Simulation summary

Nb, migration of the Mo_{Nb}–V_{Nb} pair, path: the lowest for long-range travel by PBEsol (remark: this method makes the host too soft in shear; a rival form or path lies close; an unconfirmed saddle; this method missed its lab check) => slope of the migration barrier with tensile biaxial strain in the (110) plane (minimum over orientations) -56 meV/%, slope of the migration barrier with tensile biaxial strain in the (110) plane (maximum over orientations) 55 meV/%, slope of the migration barrier with tensile strain under uniaxial stress along [100] -1 meV/%